First-principles data

Cl replacing Al at the Σ7 (321) symmetric tilt boundary about [-111] in CsCl-type NiAl, areal solute density 1/0.92 nm⁻²
functional: DFT (r2SCAN)
remark: not checked against measurements
Rice-Wang change in cleavage work per impurity atom (negative when embrittling), impurity at its minimum-energy site on either cleaved surface: -3.39 eV
solute-induced change in work of separation, with the solute at its most stable site on either fracture surface: -0.59 J/m²
free-surface segregation energy ΔE_seg^FS in NiAl, relative to the solute on a substitutional bulk site, for the most stable site on either fracture surface (negative = segregation favored): -5.07 eV